Relaxed structures from a DFT study of the reaction Sn(NMe2)4 → Sn(NMe2)3* + NMe2* (dissociative adsorption) on bare α-quartz SiO2(0001), closed by siloxane bridges

They can include metastable forms and reference structures, such as a clean host or a free molecule. Learned potentials proposed many of the starting structures, and made any amorphous part.

A slab (C8H38N4O77Si35Sn), relaxed in r2SCAN+rVV10 with the first 56 atoms held:
163
Lattice="12.8783 0 0 -6.4392 11.153 0 0 0 27.5" pbc="T T F"
O 4.898 0.035 6
H 0.004 0.703 6.009
O 0.299 1.628 6
H 8.283 2.296 6.009
O 8.578 3.221 6
H 3.683 3.89 6.009
O 3.978 4.815 6
H -0.916 5.483 6.009
O -0.621 6.408 6
H 7.363 7.076 6.009
O 7.658 8.001 6
H 2.764 8.669 6.009
O 3.058 9.595 6
H -1.836 10.263 6.009
H 6.634 0.006 6.192
H 2.035 1.599 6.192
H 10.314 3.192 6.192
H 5.714 4.786 6.192
H 1.115 6.379 6.192
H -3.484 7.972 6.192
H 4.794 9.565 6.192
O 7.541 0.274 6.441
O 2.942 1.867 6.441
O -1.658 3.46 6.441
O 6.621 5.053 6.441
O 2.022 6.647 6.441
O -2.578 8.24 6.441
O 5.701 9.833 6.441
Si 4.106 0.968 7.098
Si -0.493 2.562 7.098
Si 7.786 4.155 7.098
Si 3.187 5.748 7.098
Si -1.413 7.341 7.098
Si 6.866 8.935 7.098
Si 2.267 10.528 7.098
O 9.677 0.513 7.697
O 5.077 2.107 7.697
O 0.478 3.7 7.697
O 8.757 5.293 7.697
O 4.157 6.887 7.697
O -0.442 8.48 7.697
O -5.042 10.073 7.697
O -0.869 1.538 8.291
O 7.41 3.131 8.291
O 2.81 4.724 8.291
O -1.789 6.317 8.291
O 6.49 7.911 8.291
O 1.891 9.504 8.291
O -2.709 11.097 8.291
Si 10.744 0.739 8.89
Si 6.144 2.333 8.89
Si 1.545 3.926 8.89
Si -3.054 5.519 8.89
Si 5.225 7.113 8.89
Si 0.625 8.706 8.89
Si -3.974 10.299 8.89
O 6.541 0.88 9.458
O 1.943 2.474 9.459
O 10.224 4.066 9.453
O 5.628 5.663 9.461
O 1.021 7.252 9.454
O -3.568 8.847 9.453
O 4.707 10.44 9.452
O 10.153 1.572 10.134
O 5.557 3.171 10.134
O 0.947 4.759 10.131
O -3.64 6.354 10.135
O 4.633 7.949 10.133
O 0.036 9.54 10.135
O -4.568 11.132 10.133
Si 1.859 1.479 10.719
Si 10.141 3.073 10.714
Si 5.545 4.67 10.724
Si 0.934 6.259 10.714
Si -3.653 7.856 10.715
Si 4.622 9.45 10.715
Si 0.021 11.041 10.72
O 7.703 0.245 11.69
O 0.548 1.583 11.671
O 3.104 1.83 11.688
O 8.827 3.178 11.661
O -1.492 3.427 11.684
O 4.228 4.779 11.668
O 6.781 5.023 11.702
O -0.377 6.365 11.665
O 2.179 6.61 11.683
O 7.91 7.966 11.659
O -2.413 8.213 11.691
O 3.309 9.562 11.663
O 5.864 9.81 11.687
O -1.29 11.143 11.673
Si 7.831 0.319 13.306
Si 0.507 1.432 13.296
Si 3.232 1.912 13.303
Si 8.781 3.024 13.285
Si -1.369 3.504 13.298
Si 4.187 4.623 13.293
Si 6.911 5.096 13.322
Si -0.417 6.214 13.29
Si 2.306 6.689 13.297
Si 7.867 7.803 13.282
Si -2.29 8.288 13.306
Si 3.264 9.401 13.287
Si 5.99 9.878 13.302
Si -1.332 10.995 13.298
O 8.867 1.474 13.705
O 4.266 3.069 13.695
O -0.341 4.663 13.706
O 7.951 6.254 13.695
O 3.337 7.848 13.689
O -1.259 9.443 13.716
O -5.859 11.034 13.714
O 7.431 3.668 13.847
O 6.517 8.456 13.84
O 3.761 0.499 13.86
O 6.379 0.599 13.939
O -0.841 2.09 13.855
O 1.778 2.192 13.935
O 10.053 3.788 13.921
O 2.837 5.276 13.854
O 5.454 5.383 13.94
O -1.762 6.871 13.856
O 0.854 6.971 13.93
O -3.746 8.566 13.933
O 1.919 10.055 13.855
O 4.536 10.151 13.936
H 4.926 7.491 15.658
H 9.609 5.623 15.86
H 5.522 3.653 16.127
H 8.899 3.287 16.269
H 3.823 4.127 16.35
H 8.657 6.944 16.537
H 6.974 8.739 16.524
C 9.012 5.928 16.726
C 4.572 7.506 16.696
C 4.683 3.621 16.825
H 3.921 6.64 16.845
H 3.955 8.408 16.823
N 7.888 5.017 16.9
H 4.398 2.567 16.957
C 8.353 3.659 17.145
H 7.51 2.991 17.328
C 6.519 8.655 17.525
H -3.191 5.958 17.598
N 5.648 7.504 17.671
H 5.949 9.578 17.697
H 9.043 3.583 18.002
N 5.049 4.207 18.094
Sn 6.417 5.691 18.169
H 7.328 8.627 18.259
H 3.074 4.761 18.69
C 3.96 4.212 19.05
H 3.639 3.184 19.263
H 4.285 4.663 19.99
N 6.923 5.853 20.127
H 7.737 3.919 20.197
H 6.262 7.827 20.341
H 8.923 5.199 20.532
C 7.87 4.898 20.665
H 7.994 7.618 20.69
C 7 7.147 20.77
H 7.704 4.77 21.743
H 6.779 7.046 21.841

A slab (C8H38N4O77Si35Sn), relaxed in r2SCAN+rVV10 with the first 56 atoms held:
163
Lattice="12.8783 0 0 -6.4392 11.153 0 0 0 27.5" pbc="T T F"
O 4.898 0.035 6
H 0.004 0.703 6.009
O 0.299 1.628 6
H 8.283 2.296 6.009
O 8.578 3.221 6
H 3.683 3.89 6.009
O 3.978 4.815 6
H -0.916 5.483 6.009
O -0.621 6.408 6
H 7.363 7.076 6.009
O 7.658 8.001 6
H 2.764 8.669 6.009
O 3.058 9.595 6
H -1.836 10.263 6.009
H 6.634 0.006 6.192
H 2.035 1.599 6.192
H 10.314 3.192 6.192
H 5.714 4.786 6.192
H 1.115 6.379 6.192
H -3.484 7.972 6.192
H 4.794 9.565 6.192
O 7.541 0.274 6.441
O 2.942 1.867 6.441
O -1.658 3.46 6.441
O 6.621 5.053 6.441
O 2.022 6.647 6.441
O -2.578 8.24 6.441
O 5.701 9.833 6.441
Si 4.106 0.968 7.098
Si -0.493 2.562 7.098
Si 7.786 4.155 7.098
Si 3.187 5.748 7.098
Si -1.413 7.341 7.098
Si 6.866 8.935 7.098
Si 2.267 10.528 7.098
O 9.677 0.513 7.697
O 5.077 2.107 7.697
O 0.478 3.7 7.697
O 8.757 5.293 7.697
O 4.157 6.887 7.697
O -0.442 8.48 7.697
O -5.042 10.073 7.697
O -0.869 1.538 8.291
O 7.41 3.131 8.291
O 2.81 4.724 8.291
O -1.789 6.317 8.291
O 6.49 7.911 8.291
O 1.891 9.504 8.291
O -2.709 11.097 8.291
Si 10.744 0.739 8.89
Si 6.144 2.333 8.89
Si 1.545 3.926 8.89
Si -3.054 5.519 8.89
Si 5.225 7.113 8.89
Si 0.625 8.706 8.89
Si -3.974 10.299 8.89
O 6.549 0.879 9.449
O 1.936 2.471 9.453
O 10.225 4.068 9.46
O 5.621 5.656 9.451
O 1.023 7.252 9.455
O -3.582 8.846 9.459
O 4.712 10.442 9.457
O 10.154 1.575 10.134
O 5.548 3.163 10.132
O 0.955 4.76 10.135
O -3.649 6.355 10.132
O 4.643 7.949 10.136
O 0.041 9.541 10.136
O -4.562 11.135 10.135
Si 1.857 1.482 10.717
Si 10.143 3.074 10.721
Si 5.537 4.665 10.712
Si 0.941 6.26 10.716
Si -3.667 7.854 10.723
Si 4.63 9.451 10.721
Si 0.027 11.044 10.712
O 3.297 9.551 11.646
O 7.704 0.258 11.685
O 0.548 1.578 11.673
O 3.101 1.856 11.68
O 8.833 3.176 11.674
O -1.492 3.43 11.693
O 4.226 4.776 11.663
O 6.785 5.01 11.679
O -0.371 6.364 11.667
O 2.184 6.616 11.687
O 7.908 7.961 11.681
O -2.413 8.21 11.682
O 5.859 9.808 11.705
O -1.289 11.151 11.656
Si 7.825 0.323 13.301
Si 0.506 1.424 13.298
Si 3.228 1.925 13.294
Si 8.787 3.025 13.298
Si -1.366 3.505 13.308
Si 4.19 4.629 13.288
Si 6.918 5.097 13.292
Si -0.414 6.217 13.291
Si 2.312 6.698 13.3
Si 7.859 7.804 13.314
Si -2.292 8.291 13.295
Si 3.255 9.407 13.269
Si 5.981 9.874 13.33
Si -1.335 10.998 13.28
O 8.86 1.473 13.718
O 4.26 3.078 13.708
O -0.34 4.667 13.714
O 7.964 6.242 13.682
O 3.342 7.858 13.698
O -1.262 9.449 13.702
O -5.856 11.029 13.722
O 3.756 0.504 13.83
O 6.496 8.443 13.848
O 1.904 10.052 13.839
O 6.371 0.605 13.929
O -0.837 2.089 13.86
O 1.776 2.192 13.933
O 7.438 3.68 13.853
O 10.058 3.781 13.942
O 2.847 5.286 13.858
O 5.464 5.386 13.922
O -1.759 6.877 13.85
O 0.858 6.974 13.933
O -3.743 8.578 13.927
O 4.512 10.187 13.904
H -3.78 10.29 15.719
H -3.291 6.294 16.002
H 11.326 0.547 16.167
H 7.38 5.352 16.158
H 3.657 9.654 16.242
H 2.488 0.735 16.455
H 4.495 8.124 16.513
C -3.538 10.875 16.606
H -2.443 10.981 16.648
H 6.015 6.352 16.666
N 7.892 7.311 16.689
H -2.96 7.881 16.72
N 5.683 9.846 16.729
C -3.572 6.982 16.808
C 11.979 0.127 16.942
H 0.072 0.622 16.864
C 7.064 6.128 16.866
C 4.409 9.155 16.863
Sn 7.264 8.972 17.693
H -3.315 6.492 17.762
N -4.037 10.233 17.799
H 11.541 0.394 17.918
H 7.134 5.684 17.873
H 4.014 9.137 17.891
H 2.125 0.852 18.958
C -3.832 11.014 18.999
H 3.68 0.03 19.165
N 6.658 8.407 19.55
H 8.108 6.899 19.696
H 5.243 9.946 19.731
H -4.221 10.486 19.872
C 7.525 7.56 20.341
C 5.868 9.309 20.36
H 6.932 6.927 21.015
H -4.645 8.127 20.968
H 5.199 8.743 21.023
H 6.478 9.967 21.001

A slab (C8H38N4O77Si35Sn), relaxed in r2SCAN+rVV10 with the first 56 atoms held:
163
Lattice="12.8783 0 0 -6.4392 11.153 0 0 0 27.5" pbc="T T F"
O 4.898 0.035 6
H 0.004 0.703 6.009
O 0.299 1.628 6
H 8.283 2.296 6.009
O 8.578 3.221 6
H 3.683 3.89 6.009
O 3.978 4.815 6
H -0.916 5.483 6.009
O -0.621 6.408 6
H 7.363 7.076 6.009
O 7.658 8.001 6
H 2.764 8.669 6.009
O 3.058 9.595 6
H -1.836 10.263 6.009
H 6.634 0.006 6.192
H 2.035 1.599 6.192
H 10.314 3.192 6.192
H 5.714 4.786 6.192
H 1.115 6.379 6.192
H -3.484 7.972 6.192
H 4.794 9.565 6.192
O 7.541 0.274 6.441
O 2.942 1.867 6.441
O -1.658 3.46 6.441
O 6.621 5.053 6.441
O 2.022 6.647 6.441
O -2.578 8.24 6.441
O 5.701 9.833 6.441
Si 4.106 0.968 7.098
Si -0.493 2.562 7.098
Si 7.786 4.155 7.098
Si 3.187 5.748 7.098
Si -1.413 7.341 7.098
Si 6.866 8.935 7.098
Si 2.267 10.528 7.098
O 9.677 0.513 7.697
O 5.077 2.107 7.697
O 0.478 3.7 7.697
O 8.757 5.293 7.697
O 4.157 6.887 7.697
O -0.442 8.48 7.697
O -5.042 10.073 7.697
O -0.869 1.538 8.291
O 7.41 3.131 8.291
O 2.81 4.724 8.291
O -1.789 6.317 8.291
O 6.49 7.911 8.291
O 1.891 9.504 8.291
O -2.709 11.097 8.291
Si 10.744 0.739 8.89
Si 6.144 2.333 8.89
Si 1.545 3.926 8.89
Si -3.054 5.519 8.89
Si 5.225 7.113 8.89
Si 0.625 8.706 8.89
Si -3.974 10.299 8.89
O 6.541 0.879 9.456
O 1.941 2.472 9.456
O 10.229 4.066 9.451
O 5.626 5.66 9.455
O 1.024 7.253 9.457
O -3.577 8.845 9.454
O 4.699 10.438 9.456
O 10.158 1.574 10.135
O 5.561 3.17 10.136
O 0.958 4.762 10.135
O -3.642 6.352 10.135
O 4.634 7.947 10.134
O 0.031 9.54 10.133
O -4.571 11.132 10.132
Si 1.853 1.479 10.716
Si 10.142 3.076 10.714
Si 5.543 4.672 10.721
Si 0.941 6.262 10.72
Si -3.659 7.853 10.716
Si 4.619 9.447 10.718
Si 0.018 11.04 10.718
O 7.703 0.237 11.688
O 0.541 1.587 11.666
O 3.098 1.828 11.686
O 8.824 3.182 11.653
O -1.499 3.435 11.691
O 4.217 4.773 11.655
O 6.773 5.04 11.701
O -0.373 6.362 11.668
O 2.18 6.626 11.693
O 7.906 7.951 11.665
O -2.415 8.217 11.683
O 3.308 9.546 11.672
O 5.863 9.809 11.686
O -1.292 11.148 11.67
Si 7.831 0.317 13.302
Si 0.498 1.437 13.291
Si 3.224 1.91 13.3
Si 8.774 3.026 13.277
Si -1.381 3.509 13.307
Si 4.173 4.621 13.279
Si 6.898 5.098 13.323
Si -0.421 6.215 13.293
Si 2.303 6.694 13.308
Si 7.862 7.801 13.29
Si -2.293 8.291 13.299
Si 3.265 9.397 13.297
Si 5.99 9.88 13.301
Si -1.334 10.997 13.296
O 8.865 1.475 13.695
O 4.255 3.07 13.693
O -0.352 4.665 13.717
O 7.936 6.253 13.718
O 3.337 7.847 13.719
O -1.261 9.445 13.71
O -5.861 11.039 13.708
O 7.414 3.66 13.821
O 2.826 5.272 13.85
O -1.77 6.872 13.845
O 6.515 8.461 13.844
O 3.76 0.5 13.859
O 6.378 0.6 13.936
O -0.849 2.093 13.855
O 1.771 2.194 13.93
O 10.039 3.789 13.928
O 5.435 5.386 13.926
O 0.848 6.973 13.937
O -3.749 8.573 13.922
O 1.919 10.055 13.857
O 4.536 10.157 13.934
H 5.328 6.879 15.905
H 5.412 3.244 16.046
H 9.408 5.843 16.012
H 7.72 2.656 16.163
H 5.012 8.578 16.245
H -3.102 7.54 16.365
H 4.827 4.764 16.738
C -3.012 6.509 16.746
C 5.07 7.579 16.699
N 6.919 4.484 16.808
H -1.939 6.272 16.786
H 8.897 3.752 16.913
C 5.558 3.961 16.862
C 7.871 3.386 16.967
H 4.057 7.332 17.063
H 5.329 3.432 17.803
N 6.06 7.565 17.75
H 7.752 2.841 17.918
N -3.609 6.339 18.057
Sn 7.27 5.999 18.153
H 5.902 9.575 18.35
H -3.165 8.327 18.713
C 5.824 8.562 18.771
C -3.055 7.273 19.02
H -1.981 7.085 19.147
H 4.822 8.475 19.221
H 6.554 8.476 19.578
H -3.535 7.151 19.993
N 7.011 5.595 20.128
H 5.003 6.2 20.11
H 8.906 4.716 20.328
H 5.238 4.524 20.642
C 5.669 5.538 20.667
H 7.568 3.638 20.772
C 7.919 4.683 20.794
H 5.662 5.866 21.716
H 8.035 4.961 21.851

A slab (C8H38N4O77Si35Sn), relaxed in r2SCAN+rVV10 with the first 56 atoms held:
163
Lattice="12.8783 0 0 -6.4392 11.153 0 0 0 27.5" pbc="T T F"
O 4.898 0.035 6
H 0.004 0.703 6.009
O 0.299 1.628 6
H 8.283 2.296 6.009
O 8.578 3.222 6
H 3.683 3.89 6.009
O 3.978 4.815 6
H -0.916 5.483 6.009
O -0.621 6.408 6
H 7.363 7.076 6.009
O 7.658 8.001 6
H 2.764 8.669 6.009
O 3.058 9.595 6
H -1.836 10.263 6.009
H 6.634 0.006 6.192
H 2.035 1.599 6.192
H 10.314 3.192 6.192
H 5.714 4.786 6.192
H 1.115 6.379 6.192
H -3.484 7.972 6.192
H 4.794 9.565 6.192
O 7.541 0.274 6.441
O 2.942 1.867 6.441
O -1.658 3.46 6.441
O 6.621 5.054 6.441
O 2.022 6.647 6.441
O -2.578 8.24 6.441
O 5.701 9.833 6.441
Si 4.106 0.968 7.098
Si -0.493 2.562 7.098
Si 7.786 4.155 7.098
Si 3.186 5.748 7.098
Si -1.413 7.342 7.098
Si 6.866 8.935 7.098
Si 2.267 10.528 7.098
O 9.677 0.514 7.697
O 5.077 2.107 7.697
O 0.478 3.7 7.697
O 8.757 5.293 7.697
O 4.157 6.887 7.697
O -0.442 8.48 7.697
O -5.042 10.073 7.697
O -0.869 1.538 8.291
O 7.41 3.131 8.291
O 2.81 4.724 8.291
O -1.789 6.317 8.291
O 6.49 7.911 8.291
O 1.891 9.504 8.291
O -2.709 11.097 8.291
Si 10.744 0.739 8.89
Si 6.144 2.333 8.89
Si 1.545 3.926 8.89
Si -3.054 5.519 8.89
Si 5.224 7.113 8.89
Si 0.625 8.706 8.89
Si -3.974 10.299 8.89
O 6.546 0.881 9.456
O 1.941 2.471 9.453
O 10.224 4.067 9.458
O 5.626 5.667 9.474
O 1.019 7.252 9.456
O -3.564 8.848 9.453
O 4.716 10.442 9.451
O 10.155 1.572 10.135
O 5.555 3.172 10.133
O 0.944 4.756 10.131
O -3.645 6.355 10.133
O 4.628 7.953 10.129
O 0.04 9.542 10.136
O -4.572 11.129 10.132
Si 1.858 1.478 10.712
Si 10.144 3.073 10.718
Si 5.545 4.669 10.736
Si 0.935 6.256 10.714
Si -3.652 7.856 10.714
Si 4.625 9.452 10.712
Si 0.027 11.043 10.718
O 7.705 0.25 11.692
O 0.55 1.583 11.668
O 3.107 1.828 11.675
O 8.833 3.174 11.669
O -1.488 3.426 11.686
O 4.234 4.78 11.687
O 6.787 5.01 11.712
O -0.374 6.364 11.67
O 2.182 6.6 11.68
O 7.913 7.977 11.659
O -2.408 8.204 11.688
O 3.309 9.576 11.655
O 5.866 9.801 11.689
O -1.286 11.146 11.668
Si 7.833 0.319 13.307
Si 0.514 1.431 13.292
Si 3.242 1.911 13.287
Si 8.787 3.023 13.292
Si -1.361 3.504 13.3
Si 4.199 4.621 13.318
Si 6.92 5.098 13.333
Si -0.408 6.214 13.295
Si 2.317 6.683 13.292
Si 7.875 7.807 13.282
Si -2.282 8.285 13.302
Si 3.268 9.403 13.277
Si 5.995 9.873 13.303
Si -1.329 10.991 13.291
O 8.867 1.473 13.715
O 4.282 3.058 13.681
O -0.334 4.662 13.711
O 7.973 6.254 13.677
O 3.35 7.848 13.665
O -1.25 9.44 13.707
O -5.855 11.032 13.711
O 3.759 0.491 13.844
O 6.379 0.595 13.941
O -0.829 2.091 13.858
O 1.789 2.19 13.926
O 7.441 3.67 13.861
O 10.062 3.782 13.928
O 2.843 5.275 13.864
O 5.464 5.401 13.943
O -1.753 6.871 13.862
O 0.866 6.971 13.93
O 6.527 8.457 13.852
O -3.737 8.571 13.928
O 1.923 10.053 13.851
O 4.539 10.15 13.932
H 4.871 7.345 15.732
H 3.955 1.935 16.127
H 8.842 6.686 16.092
H 2.276 3.67 16.246
H 9.118 4.309 16.218
H 5.655 2.355 16.31
H 3.228 7.401 16.397
C 4.284 7.654 16.599
C 4.663 2.499 16.744
N 4.302 3.909 16.736
N 7.365 5.34 16.71
H 7.347 7.447 16.674
H 4.342 8.75 16.668
H 7.799 3.277 16.783
C 8.044 6.623 16.841
C 8.293 4.239 16.935
C 2.892 4.108 17.041
H 2.659 5.175 17.085
H 4.647 2.037 17.744
Sn 5.585 5.178 17.697
H 8.514 6.776 17.826
N 4.792 7.043 17.808
H 8.735 4.234 17.945
H 2.572 3.651 17.992
H 2.949 7.11 18.895
C 4.014 7.386 18.981
H 4.053 8.47 19.155
N 5.974 4.435 19.551
H 4.177 3.364 19.688
H 7.756 5.527 19.744
H 4.419 6.894 19.868
C 4.912 3.844 20.336
C 6.975 5.088 20.368
H 5.316 3.072 21.005
H 7.456 4.362 21.038
H 4.378 4.574 20.969
H 6.563 5.891 21.003
